Simulation summary

rhombohedral MgNa2C2O6 (space group R-3), silicon on the carbon site, substitution level 1/8 by DFT-r2SCAN -> lattice constant a 4.973 Å, lattice constant c 16.20 Å, mean distance from the doped site to its 3 nearest neighbours 1.562 Å, change in volume per atom 2.203 %